Cd₄PbTe₅ [R-3m, #166] was studied in SevenNet-l3i5 (machine-learned potential), where its heat of formation equals -0.3 eV/atom.

Ge₂H₆Cl₅SeTa [Cmc2₁, #36] was studied in DFT (LDA) (remark: doubtful: it includes the strain energy of another functional's geometry), where its heat of formation equals -0.6 eV/atom.

MgCu₂GeTe₄ [Amm2, #38] was studied in DFT (PBEsol), where its heat of formation equals -0.2 eV/atom.

MnRhCoAl [P-43m, #215] was studied in DFT (LDA), where its heat of formation equals -0.4 eV/atom.

Within PET-OMat-S (machine-learned potential), TaCo₄Cu [F-43m, #216] is found to have a heat of formation of -0.1 eV/atom.

Within DFT (LDA), ZnTiH₆ [R-3m, #166] (remark: doubtful: it includes the strain energy of another functional's geometry) is found to have a heat of formation of 0.1 eV/atom.

Within r2SCAN+D3(BJ), C₈H₁₈N₂Te₄ [C2/m, #12] is found to have a heat of formation of 0.0 eV/atom.

chalcopyrite-type ZnSiP₂ was studied in DFT (r2SCAN), where its heat of formation equals -0.4 eV/atom. As measured, ZnSiP2 (I-42d) has a formation enthalpy of -123.9 kJ/mol.

Within DFT (PBEsol), Cu2CdGeS4 [Aem2] is found to have a heat of formation of -0.4 eV/atom.

Within MACE-MPA-0 (machine-learned potential), ScAl2Ga6 [P6/mmm] (remark: doubtful: it relaxed to a cell whose proportions differ from the given one's by over 8%) is found to have a heat of formation of -0.1 eV/atom.

WNbCN [P4/mmm] was studied in DFT (PBEsol), where its heat of formation equals -0.4 eV/atom.

Ni2Mo2AgCu3 [P4mm] was studied in DFT (r2SCAN), where its heat of formation equals 0.1 eV/atom.

Within r2SCAN+rVV10, HfMoSi₃C₅ [P3m1, #156] (remark: doubtful: it includes the strain energy of another functional's geometry) is found to have a heat of formation of -0.1 eV/atom.

Within DFT (r2SCAN), Hf₄FeCu₃ [P4/mmm, #123] is found to have a heat of formation of -0.1 eV/atom.

YAgSSe [P2₁, #4] was studied in LAK (remark: doubtful: it includes the strain energy of another functional's geometry), where its heat of formation equals -1.5 eV/atom.

Within hybrid DFT (HSE06), MnInAl₂ [I4/mmm, #139] (remark: doubtful) is found to have a heat of formation of 0.0 eV/atom.

Within RPA@r2SCAN, AgInAl₂O₄ [P-6m2, #187] is found to have a heat of formation of -2.3 eV/atom.

MgY2Ag [Amm2] was studied in PET-OMat-S (machine-learned potential), where its heat of formation equals -0.1 eV/atom.

Within hybrid DFT (HSE06), In2Al2P3Sb [R3m] (remark: doubtful: it includes the strain energy of another functional's geometry) is found to have a heat of formation of -0.4 eV/atom.

Within MS2, BaCa5O6 [C2/m] (remark: doubtful: it includes the strain energy of another functional's geometry) is found to have a heat of formation of -3.0 eV/atom.

Within DFT (PBEsol), Pt2Ni [C2/m] is found to have a heat of formation of -0.1 eV/atom.

Within DFT (PBEsol), NbPdSi [Imma, #74] is found to have a heat of formation of -0.6 eV/atom.

NiGe [P6₃/mmc, #194] was studied in PET-OMat-S (machine-learned potential), where its heat of formation equals -0.3 eV/atom.

Within r2SCAN+rVV10, ZrTaSTe₃ [P3m1, #156] (remark: doubtful: it includes the strain energy of another functional's geometry) is found to have a heat of formation of -0.8 eV/atom.

Sc₂Ru₄GaIn [P4/mmm, #123] was studied in PET-MAD-S 1.6 (machine-learned potential), where its heat of formation equals -0.4 eV/atom.

Within hybrid DFT (HSE06), CuPbS₃ [P2₁/m, #11] (remark: doubtful: it includes the strain energy of another functional's geometry) is found to have a heat of formation of -0.1 eV/atom.

Hf8Ru3Ni [P4/mmm] was studied in DFT (r2SCAN), where its heat of formation equals -0.4 eV/atom.

Within MACE-MPA-0+D3(BJ) (machine-learned potential), AgAuB₂O₄ [C2, #5] is found to have a heat of formation of -1.5 eV/atom.

Within DFT (r2SCAN), MgZn₃Se₃Te [Amm2, #38] is found to have a heat of formation of -0.9 eV/atom.

cubic PbZrO₃ [Pm-3m, #221] was studied in DFT (r2SCAN), where its heat of formation equals -2.7 eV/atom.

Within SevenNet-l3i5 (machine-learned potential), Ga₂GeSe₅ [Cmcm, #63] is found to have a heat of formation of -0.3 eV/atom.

ZrSi₆C₃Ge₄ [Imm2, #44] was studied in PET-OMAD-S (machine-learned potential), where its heat of formation equals 0.2 eV/atom.